Al6NAsSb4 (C2, #5), neutral vacant Sb site (site 1 of 4), 36-site supercell, all Δμ = 0 relative to the elemental phases / DFT-HSE06 (remark: doubtful: it includes the strain energy of another functional's geometry) / defect formation energy: 2.4 eV
wurtzite gallium(III) nitride, substitutional Re on the Ga site, dopant: Re, 4.17% / sX-LDA / calculated widest gap near the Fermi level: 2.197 eV / calculated gap between filled and empty levels: 0.710 eV [experimental value: undoped GaN (wurtzite, P63mc): band gap = 3.3 eV]
NiAg8 intermetallic (I4/mmm, #139) / PET-OMat-S (machine-learned potential) / lowest optical phonon at the zone centre (negative if imaginary): 78.51 cm⁻¹
copper phosphide CuP4 (P21/c, #14) / DFT-HSE06 (remark: doubtful: it includes the strain energy of another functional's geometry) / energy of formation: 0.0 eV per atom
MgSnN2 (Pna21), (100) surface, 14.8 Å film / DFT-r2SCAN / surface energy: 1.8 J/m²
Pd3NiCu2 intermetallic (P4/mmm, #123), neutral vacant Pd site (next to 8 Cu), periodic cell with 24 atoms / PBEsol+DMFT / largest lasting moment of a d shell in the paramagnet: 0.901 μB / largest instantaneous moment of a d shell: 1.058 μB
Te2As2S (P-1, #2), ultrathin sheet, 2-layer / HISS / calculated band gap: 0.7 eV
CoNi intermetallic (P-6m2, #187), (11-20) facet, thickness t = 7.3 Å / BEEF-vdW (remark: doubtful: it includes the strain energy of another functional's geometry) / surface energy: 2.5 J/m²
Mn3Fe4 intermetallic (C2/m, #12) / DFT-r2SCAN / density of states within about 0.2 eV of the Fermi level: 0.574 states/eV per atom / spin polarisation near the Fermi level: -49.58 % / largest spin moment on one atom: 3.694 μB
titanium platinum nickel silicide Ti3Pt2NiSi3 (P3m1, #156) / PET-OMat-S (machine-learned potential) (remark: without LO-TO splitting) / top optical phonon: 345 cm⁻¹
copper(II) oxide (P42/mmc, #131), substitutional Pb on the Cu site, dopant: Pb, 12.5% / DFT (LDA) / density of states within about 0.4 eV of the Fermi level: 0.531 states/eV per atom
Ba3Sb2O (Pbam), Te substituting for Sb (site 2 of 2), 1 in 16 / DFT-r2SCAN / substitution energy: -0.7 eV
hexagonal LaCl3 (P63/m) / MS0 / volume: 27 Å³ per atom
MgGa5 intermetallic (C2/m, #12), (110) facet, thickness t = 3.7 Å / DFT (LDA) / work function: 4.5 eV
Pd13Ni2 (P-1), neutral Pd-on-Ni antisite, 30-atom cell / DFT-r2SCAN / mean outward shift of the defect site's first shell of neighbours: 0.035 Å / largest shift of a host atom: 0.069 Å
zirconium titanium selenide ZrTi2Se6, neutral vacant Se site (next to 1 Ti and 2 Zr) in a sheet, periodic cell with 27 atoms / DFT-HSE06 / calculated widest gap near the Fermi level: 0.956 eV / calculated gap between filled and empty levels: 0.025 eV
SrLa2Ag (P4mm) / DFT-PBEsol / volume: 33 Å³ per atom
Bi2SSe2 (Pnma), (100) surface, 11.5 Å film / DFT-PBEsol / electron affinity: 4.3 eV
La2SeSO2 (Cmc21, #36) / AM05 (remark: doubtful: it includes the strain energy of another functional's geometry) / energy of mixing from LaSO and LaSeO in the Cmce structure: 3.086 meV/atom
Zr3NiLi2Al3 intermetallic (P-62m, #189) / DFT-PBEsol / density of states within about 0.4 eV of the Fermi level: 0.596 states/eV per atom
MnPd5 intermetallic (C2/m, #12) / PET-OMat-S (machine-learned potential) (remark: not the ground state) / shear modulus (Hill average): 48.23 GPa / Young's modulus (Hill average): 127.5 GPa / highest zone-centre vibration of the computed cell: 212.1 cm⁻¹ / Poisson's ratio (Hill average): 0.322 / longitudinal speed of sound in a polycrystal: 4.140 km/s / transverse speed of sound in a polycrystal: 2.120 km/s
Ti4CrGa3 intermetallic (I4/mmm, #139) / DFT-r2SCAN / energy of formation: -0.4 eV per atom
Al5PSb4 (R3m, #160) / DFT-PBEsol / energy of formation: -0.2 eV per atom
HgZn4S2Te3 (010) surface (Cm, #8), thickness t = 8.3 Å / HISS+SOC / calculated smallest direct gap: 2.692 eV